First-principles data

B32 LiZn / DFT-PBEsol / mass density: 4.318 g cm⁻³ / average nearest-neighbor distance ⟨d$_{NN}$⟩: 2.624 Å / a-axis lattice constant: 6.059 Å / average distance from the Zn site to its 8 nearest neighbors: 2.624 Å; vs measured: a = 6.21 Å (NaTl type)